Task: estimate the HSE result for Va(Al)⁰ (site 3 of 4) in GaAl7N8 (Fmm2, No. 42) (48-atom host supercell).
Answer: calculated widest gap near the Fermi level 3.167 eV and calculated gap between filled and empty levels 0.000 eV

Q: What does GGA-PBEsol give for Al(Cu) in RaCuB2O5 (C2, No. 5) (doped with 12.5% aluminum)?
A: The calculated widest gap near the Fermi level is 1.820 eV and the calculated gap between filled and empty levels is 0.000 eV.